1. diffusion of the pair of substitutional C and a vacancy on Si sites along the (113) twin boundary in C54 TiSi2, conventional cell with a the shortest and c the longest edge: PBEsol (remark: not checked against measurements; may depend on the cell's width) energy of the defect at the boundary minus that of the same defect in bulk TiSi2 -2.57 eV
2. diffusion of the interstitial N along the coincidence interface of C54 TiSi2(001) with Ta-terminated WC-type TaN(0001), 7 surface cells matched to 19, twisted by 4.2°, TaN under -1.2% and -1.8% strain, shortest axis taken as a and longest as c: RPBE (remark: the same calculation in r2SCAN missed its lab check; an idealized interface; not relaxed in its magnetic state) energy of the defect at the boundary minus that of the same defect in bulk TiSi2 -2.18 eV
3. diffusion of the interstitial O along the coincidence interface of C54 TiSi2(001) with Ti-terminated TiN(111), 7 surface cells matched to 19, twisted by 4.2°, TiN under -3.1% and -3.6% strain, shortest axis taken as a and longest as c: RPBE (remark: the same calculation in r2SCAN missed its lab check; an idealized interface; the host has moments that may be an artifact; not relaxed in its magnetic state; the interface was relaxed in a higher electronic state) energy of the defect at the boundary minus that of the same defect in bulk TiSi2 -2.59 eV